First-principles data

Crystal; Space group; Functional; Result
InGa6Sn2; C2/m; DFT-r2SCAN; V/N 23.0 Å³/atom
V4Mo2In3C3; C2/c; DFT-r2SCAN; formation energy from the elements -0.31 eV/atom
HfNiPtZn; I-4m2; DFT-r2SCAN; "CIELAB lightness 79; CIE 1976 a* coordinate 0.00; CIE b* 3; CIELAB chroma C* 3"
CoNi2Ir; I-4m2; DFT-r2SCAN; "logarithmic derivative of the magnetic moment with respect to volume 0.88; K 238 GPa"
LaNiCuSn2; P4/nmm; DFT-r2SCAN; "Ni quadrupolar coupling constant CQ (absolute value) 6.57 MHz; highest-frequency Ni NQR line 3.28 MHz; electric field gradient Vzz at Cu -1.55 ×10²¹ V/m²; EFG asymmetry parameter η at the Cu site 0.00; Cu quadrupolar coupling constant CQ (absolute value) 8.23 MHz; highest-frequency Cu NQR line 4.12 MHz"
Pt3Cu2Au; P-3m1; DFT-r2SCAN; "imaginary part of the interband dielectric function at 3 eV 10; imaginary part of the interband dielectric function at 5 eV 5.0"
Nb3W2Mo3; Immm; DFT-r2SCAN; "stiffness matrix element C44 145 GPa; stiffness matrix element C55 88.0 GPa; stiffness matrix element C66 86.6 GPa"
Y2PtCu; P21/m; DFT-r2SCAN; "CIELAB lightness 75; CIE 1976 a* coordinate 3; CIE b* 8; CIELAB chroma C* 8"